Simulation summary

We ran r2SCAN on TiPt3Cu2 in Cmmm and found that its net magnetic moment μ is 0.0 μB per atom.